Task: estimate the transition-state theory on rev-vdW-DF2//r2SCAN+rVV10 result for the reaction RuCpEt(CO)2 → Ru(C5H5)Et(CO)* + CO* (RuCpEt(CO)2 = dicarbonyl(cyclopentadienyl)(ethyl)ruthenium) at a full inhibitor layer of butanethiol (bound by BuSH → C4H9S* + ½ H2; 5.6 per nm²) on bare TiN(100) (1.78 nm² cell, gas at 10 Pa) (remark: not checked against measurements; a structure isn't fully relaxed; from a constrained structure, not a true saddle; its electronic state is in doubt; other bonds change too; the reference layer relaxed to a lower form; with estimated vibrations).
Answer: base-10 logarithm of the unimolecular rate constant from the adsorbed state in s⁻¹ at 250 °C -42.1

Q: What does transition-state theory on optB88-vdW//r2SCAN+rVV10 give for the reaction O-[C3H9Si]* + SiH(NMe2)3 → O-SiH(NMe2)2* + [C3H9Si]NMe2 (SiH(NMe2)3 = tris(dimethylamino)silane) at a full inhibitor layer of (dimethylamino)trimethylsilane (bound by SiMe3(NMe2) + H* → SiC3H9* + C2H7N; 0.7 per nm²) on methylated a-SiO₂ (SiOCH model) with 2.8 Si-CH₃ and 1.4 OH per nm² (1.45 nm² cell, gas at 10 Pa) (remark: not checked against measurements; from a constrained structure, not a true saddle; one patch of a glass that a learned potential made; the slab may have a lower form; with estimated vibrations)?
A: The Arrhenius activation energy for reaction from the adsorbed state (250 °C) is 2.04 eV, the base-10 logarithm of the unimolecular rate constant from the adsorbed state in s⁻¹ at 250 °C is -8.5, the log10 of the reverse rate constant in s⁻¹ at 250 °C is -2.5 and the decadic logarithm of the reaction probability per incident molecule at 250 °C is -18.0.

Q: What does transition-state theory on optB88-vdW//r2SCAN+rVV10 give for the reaction [C6H12BO2]* + HfCl4 → Cl* + [C6H12BO2]HfCl3* at a full inhibitor layer of pinacolborane (bound by HBpin → BC6H12O2* + ½ H2; 2.7 per nm²) on bare tungsten(110) (1.48 nm² cell, gas at 10 Pa) (remark: not checked against measurements; from a constrained structure, not a true saddle; the top may be a constrained point on the way into the layer; with estimated vibrations)?
A: The log10 of the net rate per site in s⁻¹ at 150 °C, ignoring competing reactions is -23.6, the log10 of the net rate per site in s⁻¹ at 250 °C, ignoring competing reactions is -19.2 and the log10 of the net rate per site in s⁻¹ at 350 °C, ignoring competing reactions is -16.3.

Task: estimate the ωB97M-V//r2SCAN+rVV10 result for SiCl4 adsorbed on amorphous HfO₂ surface with an OH density of 6.7 nm⁻² (1.19 nm² cell) (remark: not checked against measurements; one patch of a glass that a learned potential made).
Answer: energy of molecular adsorption, with negative values meaning bound -1.53 eV

Q: What does transition-state theory on r2SCAN+rVV10 give for the reaction Hf(NMe2)4 → C8H23HfN4* + H* (by C-H scission; Hf(NMe2)4 = tetrakis(dimethylamido)hafnium) at a full inhibitor layer of 1,3-diisopropylimidazol-2-ylidene (bound by IiPr → C9H15N2* + ½ H2; 1.9 per nm²) on bare Ru(0001) (1.57 nm² cell, gas at 10 Pa) (remark: not checked against measurements; a product has no bond to the surface, and might desorb; with estimated vibrations)?
A: The log10 of the reverse rate constant in s⁻¹ at 250 °C is 5.8.

Task: estimate the r2SCAN+rVV10 result for tetrakis(dimethylamido)hafnium adsorbed on a full inhibitor layer of butylphosphonic acid (bound by BuPO3H2 → PC4H10O3* + H*; 2.8 per nm²) on wz-CoO(0001) with 5.7 bridging OH nm⁻², as a model of the native oxide on cobalt (1.40 nm² cell).
Answer: shortest intermolecular H···H contact (molecule to inhibitor) 2.09 Å, height of the precursor Hf atom above the topmost heavy atom of the undisturbed layer 0.0 Å and net Bader charge of the adsorbed molecule 0.03 e

Q: What does ωB97M-V//r2SCAN+rVV10 give for the reaction Si2H6 → SiH2(SiH3)* + H* (with one of the surface's OH pulled off it and onto the Si, so that the unit has no bond to the surface) on amorphous Al₂O₃ surface with an OH density of 7.2 nm⁻² (1.11 nm² cell) (remark: r2SCAN+rVV10 missed its lab check on barriers; a lower path may exist; includes a surface proton's move; one patch of a glass that a learned potential made; the saddle may be that of another motion; the slab has a lower form)?
A: The surface reaction barrier starting from the adsorbed state is 1.59 eV.

Task: estimate the r2SCAN+rVV10 result for the reaction Hf(NMe2)4 → Hf(NMe2)3* + NMe2* (Hf(NMe2)4 = tetrakis(dimethylamido)hafnium) at a full inhibitor layer of aniline (bound by aniline → C6H6N* + ½ H2; 3.9 per nm²), less one molecule per cell, on bare copper(100) (1.01 nm² cell) (remark: not checked against measurements).
Answer: ETS relative to the separated reactants 0.43 eV, surface reaction barrier starting from the adsorbed state 1.51 eV and ΔE_rxn (separated reactants → adsorbed products) 0.10 eV

Task: estimate the transition-state theory on r2SCAN+rVV10 result for the reaction Ru(C6H6)(chd·H)* + H2 → Ru(chd·H)(H2)* + C6H6 on amorphous MoO3 with 4.1 OH per nm² (a model of molybdenum's native oxide), carrying the product of O-H* + Ru(C6H6)(chd) → O-Ru(C6H6)(chd·H)* (1.46 nm² cell, gas at 10 Pa) (remark: not checked against measurements; a lower path may exist; from a constrained structure, not a true saddle; its electronic state is in doubt; one patch of a glass that a learned potential made; the precursor's own reaction is doubtful; with estimated vibrations).
Answer: log10 of the net rate per site in s⁻¹ at 150 °C, ignoring competing reactions -14.4, log10 of the net rate per site in s⁻¹ at 250 °C, ignoring competing reactions -11.1, log10 of the net rate per site in s⁻¹ at 350 °C, ignoring competing reactions -8.9 and log10 of the net rate per site in s⁻¹ at 450 °C, ignoring competing reactions -7.3

Task: estimate the transition-state theory on optB88-vdW//r2SCAN+rVV10 result for the reaction Mo(C6H6)2 → C12H11Mo* + H* (by C-H scission, on the surface's metal atoms) on bare cubic TaN(100), distorted (1.54 nm² cell, gas at 10 Pa) (remark: r2SCAN+rVV10 missed its lab check on sticking probabilities; a lower, reacted state exists; a structure isn't fully relaxed; its electronic state is in doubt; the ideal slab's distortion is peculiar to this cell; the saddle may be that of another motion; with estimated vibrations).
Answer: base-10 logarithm of the unimolecular rate constant from the adsorbed state in s⁻¹ at 250 °C -3.6

Task: estimate the r2SCAN+rVV10 result for the reaction Cl* + Hf(NEtMe)4 → NEtMe* + HfCl(NEtMe)3 (Hf(NEtMe)4 = tetrakis(ethylmethylamido)hafnium) on Si(100) (2×1) reconstructed surface with every dimer atom capped by one Cl (1.18 nm² cell) (remark: this method missed its lab check on barriers; a lower path may exist).
Answer: ETS relative to the separated reactants 0.59 eV

Task: estimate the rev-vdW-DF2//r2SCAN+rVV10 result for the reaction MoCl5 → MoCl4* + Cl* at a full inhibitor layer of butanal (bound by butanal → C4H7O* + ½ H2; 6.1 per nm²) on bare Co(0001) (1.47 nm² cell) (remark: not checked against measurements; an unconfirmed saddle; the adsorbed precursor is ionized, so this holds only at about one per cell; the inhibitors move aside, over an unknown barrier).
Answer: surface reaction barrier starting from the adsorbed state 2.32 eV

Q: What does rev-vdW-DF2//r2SCAN+rVV10 give for the reaction C3H9OSi* + H2O → C3H10OSi + OH* at a full inhibitor layer of (dimethylamino)trimethylsilane (bound by SiMe3(NMe2) + H* → SiC3H9* + C2H7N; 2.5 per nm²) on disordered RuO₂ adlayer on Ru(0001) with surface OH coverage of 3.8 per nm² (model of native RuOx on Ru) (1.57 nm² cell) (remark: r2SCAN+rVV10 missed its lab check on layers' densities and losses; a structure isn't fully relaxed; its electronic state is in doubt; one patch of a glass that a learned potential made)?
A: The ΔE_rxn (separated reactants → adsorbed products) is 0.30 eV and the product desorption energy is 0.28 eV.

Q: What does optB88-vdW//r2SCAN+rVV10 give for the reaction Si-H* + HfCp(NMe2)3 → Si-Hf(C5H5)(NMe2)2* + HNMe2 (HfCp(NMe2)3 = (cyclopentadienyl)tris(dimethylamido)hafnium) on β-Si₃N₄(0001) slab with coverages of 6.0 nm⁻² for Si-H and 6.0 nm⁻² for NH (1.50 nm² cell) (remark: r2SCAN+rVV10 missed its lab check on barriers; a lower path may exist)?
A: The surface reaction barrier starting from the adsorbed state is 1.90 eV and the ETS relative to the separated reactants is 0.97 eV.